Compound, Symmetry, Case, Method, Remark, Result, experiment
Hf2ScN, P63/mmc, +1.2% uniaxial strain along [11-20], r²SCAN, without LO-TO splitting, top optical phonon 482 cm⁻¹, -
hexagonal FeGe, P6/mmm, -, HISS, -, density of states within about 0.2 eV of the Fermi level 0.256 states/eV per atom; spin polarisation near the Fermi level 11.35 %; largest spin moment on one atom 2.995 μB, "ordered moment = 1.67 μB (hexagonal, for Fe, 4.2 K)"
HfZr2S2Se2Te2, Cm, -, rVV10, without LO-TO splitting, top optical phonon 302 cm⁻¹, -
GaAuBi2, R3m, -, r²SCAN, -, density of states within about 0.2 eV of the Fermi level 0.510 states/eV per atom; mean Fermi velocity 6.104 10⁵ m/s, -
InGa3P2Sb2, Amm2, -, SevenNet-0 (machine-learned potential), without LO-TO splitting, top optical phonon 291 cm⁻¹, -
YSAt, P2_1/m, -, LDA, without LO-TO splitting, top optical phonon 289 cm⁻¹, -
HP-Bi2O3, P31c, +1.6% biaxial strain in the (10-10) plane, r²SCAN, -, lowest optical phonon at the zone centre (negative if imaginary) -29.58 cm⁻¹; mean electronic relative permittivity 6.188; long-wavelength refractive index (mean over directions) 2.488, "unstrained Bi2O3 (α (bismite), P21/c): refractive index = 2.42 (at 589 nm)"
LiGaSSe, I2_12_12_1, -3% biaxial strain in the (010) plane, SevenNet-0 (machine-learned potential), without LO-TO splitting, top optical phonon 317 cm⁻¹, -
BaMn2PAs, I4mm, -, SevenNet-0 (machine-learned potential), -, energy of formation -0.7 eV per atom, -
Mg3CuAg2, P4/mmm, on the lattice of Mg3AuAg2, HSE, -, theoretical band gap 0.0 eV, -
BeCdPb2Bi4, I-4, -, GGA-PBEsol, -, volume 35 Å³ per atom, -
Cd2MnO3, P6_3mc, -, r²SCAN, not the ground state, lowest optical phonon at the zone centre (negative if imaginary) 28.71 cm⁻¹, -